Calculated properties

Within r²SCAN, TbPaMoO6 [P42nm] is found to have an average volume per atom of 14.0 Å^3/atom.